[RPBE] Zn substituting for Al at the Σ5 (310)[001] symmetric tilt grain boundary in θ-CuAl2, 1.1 solute atoms per nm² (remark: not checked against measurements; may include another fault beside the boundary): segregation energy at the most favorable site relative to the corresponding bulk CuAl2 site, negative if segregating = -0.17 eV